According to transition-state theory on PBEsol with r²SCAN+rVV10's prefactor, an isolated Ge adatom on the bare GaN(10$\bar{1}$0) surface (remark: the same calculation in r2SCAN+rVV10 missed its lab check on barriers; the adatom is metastable, as it's lower once it enters or rearranges the surface) has an adatom hop rate per path along the easy diffusion direction at 25 °C of 31000 s⁻¹, an adatom hop rate per path along the easy diffusion direction at 100 °C of 1.3e+06 s⁻¹, an adatom hop rate per path along the easy diffusion direction at 250 °C of 9.7e+07 s⁻¹ and an adatom hop rate per path along the easy diffusion direction at 400 °C of 1.1e+09 s⁻¹.

According to harmonic transition-state theory on rev-vdW-DF2, the surface reaction cyclo[CCCHCHCH](a) → CCHCHCHC(a) on the Rh(100) facet (remark: this method missed its lab check on barriers) has a log10 of the forward rate constant in s⁻¹ at 200 °C of 4.8, a log10 of the forward rate constant in s⁻¹ at 300 °C of 6.5, a log10 of the forward rate constant in s⁻¹ at 400 °C of 7.7 and a log10 of the reverse rate constant in s⁻¹ at 300 °C of -0.8.

At the rev-vdW-DF2//r²SCAN+rVV10 level, the reaction Hf(NMe2)2* + F* + HNMe2(g) → Hf(NMe2)3* + HF(g) at a top Hf atom (originally bonded to 6 F) on HfF$_4$ in the amorphous phase (1.39 nm² supercell) (remark: not checked against measurements; a state may be metastable; one site of one small amorphous model) shows an energy change on ligand uptake of 1.12 eV.

At the DD-PBE0 on HSE06 geometries level, strontium replacing zirconium paired with carbon replacing oxygen (SrZr–CO) in baddeleyite (ZrO$_2$) (charge +1, spin 1/2, on the O site with 3 Zr at a mean 2.09 Å, about C1 symmetry, nucleus: Zr with 6 O at 2.00 to 2.30 Å and 1 C at 2.43 Å, 2.43 Å from the atom with the most spin) (remark: this charge is never the stable one) shows a quadrupolar coupling constant of ⁹¹Zr of -51.0 MHz and a Voronoi atomic spin population ρ of 0.067 electrons.

According to HSE, O interstitial in amorphous InGaZnO$_4$ (at a site where it rests at charge 0 as a peroxide ion, with O bonded to Ga at 1.98 Å, Zn at 2.23 Å, In at 2.25 Å, and O bonded to Ga at 1.97 Å, Zn at 2.43 Å) (remark: a learned potential made the glass; not checked against measurements, and a related check on crystals missed; a single hole may be bound too weakly; one site in one model) has an effective U of the defect of -0.21 eV.

At the r²SCAN+rVV10 on rescaled rev-vdW-DF2 geometries level, one Zr_N substitutional defect at 0.8 Å depth under the ε-TaN(10$\bar{1}$1) surface with N termination (Zr does not stay on-site when relaxed) (remark: the same calculation in rev-vdW-DF2 missed its lab check on pure metals; reference state: metastable, as a structure with a displaced host atom lies over 1 eV lower) shows an E$_{seg}$ (vs. equivalent site 4.8 Å deep, negative when this site is preferred) of -9.24 eV.

According to rev-vdW-DF2, the transition state of hydrogen in-diffusion at the (111) surface of palladium (10.1 H/nm² (6/cell), weakest-bound adatom, surface ↔ subsurface (≤ 2.15 Å deep), most stable site of each, rest on the surface) has a largest atomic displacement in the host lattice caused by all the cell's hydrogen atoms together of 0.12 angstrom and a host deformation energy E$_{def}$ (per cell, all H atoms combined) of 0.15 eV.

At the r²SCAN level, Ru at the coincidence interface of Ir(111) with Si-terminated 3C-SiC(111) (most stable site, one solute atom per 0.77 nm², matched at 4:3 surface cells, rotated by 30°, SiC strained by 1.9% and 1.9%) (remark: an idealized interface, with no sites tried inside the SiC) shows a minimum Ru-Ir distance from the solute of 2.68 angstrom, an atoms-in-molecules (AIM) charge of the Ru solute atom of 0.40 e, a Hirshfeld magnetic moment of the Ru solute of 0.00 μB and a ruthenium solute atomic volume from Voronoi analysis of 14.0 Å^3.

At the r²SCAN level, hafnium replacing tungsten (HfW) in WN [Pm$\bar{3}$m, No. 221] (remark: not checked against measurements) shows a dissolution energy of Hf with elemental bulk Hf and W as reference states of -1.11 eV.

According to PBE0-D3(BJ)/SMD//B3LYP-D4, Si–N bond rupture upon H$_3$PO$_4$ attack on the silicon nitride model compound Si(NH$_2$)$_2$(OH)-NHSiH$_3$ in aqueous media (extra explicit waters: 6, etchant: 1 M, mechanism: associative, path: alternative to the lowest found) (remark: this method missed its lab check; rough, as a constrained structure stands in for a saddle; ωB97M-V's Si-N barriers are far below those from measured etch rates) has a free energy of activation ΔG$_{act}$ (25 °C, max. rise from reactants or any prior minimum) of 53.1 kJ/mol.

At the G0W0@ωB97X-D3(BJ)//ωB97X-D3(BJ) level, gaseous SiH(SiH3)2 (name: hydridobis(silyl)silicon) (remark: not checked against measurements) shows a binding energy of the occupied level numbered 7 from the HOMO, degenerate sets counted once of 15.6 eV, a binding energy of the occupied level numbered 8 from the HOMO, degenerate sets counted once of 16.1 eV, a binding energy of the occupied level numbered 9 from the HOMO, degenerate sets counted once of 18.0 eV and a binding energy of the occupied level numbered 10 from the HOMO, degenerate sets counted once of 18.7 eV.

According to GGA-PBEsol, an individual sodium atom adsorbed on Si(111) whose outermost atoms are each terminated by one fluorine atom (remark: the same calculation in r2SCAN+rVV10 missed its lab check on barriers; an idealized termination) has an E$_a$ for hopping along the fast-diffusion direction of 0.185 eV.

At the r²SCAN+rVV10 level, the etch step (*C)3Si• + CH3F(g) → (*C)3SiF + CH3(g) (the dangling bond taking F from CH3F) on 4H-SiC(0001), with one H on each top Si atom (0.98 nm² cell) (remark: on the hexagonally stacked one of this polytype's two terraces) shows a zero-point energy correction to the barrier relative to the adsorbed reactant of -0.07 eV, a zero-point vibrational energy (ZPVE) contribution to the transition state energy relative to isolated reactants of -0.06 eV, a ZPE correction to E$_{ads}$ (before reaction) of 0.01 eV and a ZPE correction to the reaction energy (separated reactants → separated products) of -0.16 eV.

At the RPBE//rev-vdW-DF2 level, the reaction Ru(CH3)Cp(CO)2* → Ru(CH3)(CO)2* + (Cp)* on Ru(0001) precovered with 1.9 (Cp) per nm² (supercell area of 1.59 nm²) (remark: only an estimate, as no saddle converged; the reactant is unbound in this method, so this means little) shows a reaction barrier measured from the adsorbed reactant of 1.07 eV.

According to HSE06 on r²SCAN geometries, an H on metal at an O vacancy holding two H (charge 0) in Ga-Zn-O in the amorphous phase (Ga:Zn at. ratio 5:1) (remark: such values missed their lab check, which had only other elements; a learned potential made the glass; some sites include a lasting rearrangement of the glass) has a mean ²H abs(C_Q), 4 sites bonded to 1 Ga and 1 Zn of 0.078 MHz.

At the RPBE//rev-vdW-DF2 level, AlH$_2$Cl at Al-terminated ZrAl$_3$(110) (D0₂₃ phase) (remark: the same calculation in rev-vdW-DF2 missed its lab check on binding energies) shows an adsorption Gibbs free energy ΔG$_{ads}$(T, p) at T = 200 °C and p = 10 Pa, harmonic approximation of -0.41 eV, an adsorption Gibbs free energy ΔG$_{ads}$(T, p) at T = 300 °C and p = 10 Pa, harmonic approximation of -0.15 eV and an adsorption Gibbs free energy ΔG$_{ads}$(T, p) at T = 400 °C and p = 10 Pa, harmonic approximation of 0.11 eV.

According to r²SCAN+rVV10, a C atom (bonded to 3 H and N; one of 4 alike) of intact adsorbed W(NtBu)2(NMe2)2 on adsorbate-free Mo(110) (adsorption density 0.65 nm⁻²) (remark: partly dissociated, with a bond stretched by over 18%; at best metastable, as a reacted form is lower) has a shortest C–H bond length of 1.09 angstrom, a d$_{max}$(C–H) of 1.11 angstrom, a d(C–N) of 1.46 angstrom and a Δz above the uppermost heavy atom of the adsorbate-free surface of 2.9 angstrom.

According to transition-state theory on RPBE with r²SCAN+rVV10's prefactor, a single zinc adatom at an A-type step, with its square microfacet, on Cu(111) (remark: the same calculation in r2SCAN+rVV10 missed its lab check on barriers; the prefactor is assumed, and may be tenfold off) has an exchange rate per path for step descent at 25 °C of 700000 s⁻¹, an exchange rate per path for step descent at 100 °C of 1.3e+07 s⁻¹, an exchange rate per path for step descent at 250 °C of 3.8e+08 s⁻¹ and an exchange rate per path for step descent at 400 °C of 2.4e+09 s⁻¹.

According to GGA-PBEsol, a freestanding (111) thin film (t = 1.4 nm) of Ni [Fm$\bar{3}$m, No. 225] (7-atomic-layer-thick film) has a N(E$_F$) of 1.79 states/(eV atom).

At the transition-state theory on r²SCAN+rVV10 level, a single Mo adatom on Al(111) with Ge in a quarter of its top layer (remark: not checked against measurements; the adatom is metastable, as it's lower once it enters or rearranges the surface; functionals disagree on its spin; the added element's arrangement is assumed; the prefactor is assumed, and may be tenfold off) shows an adatom hop rate per path along the easy diffusion direction at 25 °C of 2.2e+07 s⁻¹, an adatom hop rate per path along the easy diffusion direction at 100 °C of 3.4e+08 s⁻¹, an adatom hop rate per path along the easy diffusion direction at 250 °C of 8.4e+09 s⁻¹ and an adatom hop rate per path along the easy diffusion direction at 400 °C of 5.4e+10 s⁻¹.

According to r²SCAN+rVV10//rev-vdW-DF2, the elementary step AlH$_3$* + * → AlH$_2$* + H* on NiAl(100) with Al termination (remark: this method puts whole depositions too far uphill) has a Δ$_r$E for separately adsorbed species of 0.04 eV.

At the rev-vdW-DF2 level, Bi5 cluster adsorbed on clean InP(110) (adsorbed without reacting with the surface) (remark: the same calculation in r2SCAN+rVV10 missed its lab check; may include a change of the surface itself) shows an E$_{upright}$/heaped − E$_{flat}$ of 0.08 eV.

At the r²SCAN on HSE06 geometries level, magnesium replacing gallium paired with magnesium replacing gallium (MgGa–MgGa) in beta-Ga$_2$O$_3$ (charge 0, spin 1, on the Ga site with 4 O at a mean 1.84 Å and the Ga site with 6 O at a mean 2.00 Å, about C1 symmetry, nucleus: Ga with 4 O at 1.81 to 1.90 Å, 4.82 Å from the atom with the most spin) shows a ⁶⁹Ga quadrupole coupling constant of 26.3 MHz and a Voronoi atomic spin population ρ of -0.006 electrons.

According to r²SCAN ΔSCF on r²SCAN+rVV10 geometries, an O atom (bonded to Ru; one of 3 alike) of intact adsorbed RuO4 on wurtzite ZnO(10$\bar{1}$0) bearing 11.9 F per nm² after fluorination (adsorption density 0.75 nm⁻²) (remark: not checked against measurements; the surface is metastable, as it has a lower form) has an initial-state term of ΔE$_B$(O 1s) relative to O attached to Ru in RuO$_4$ gas of 1.23 eV.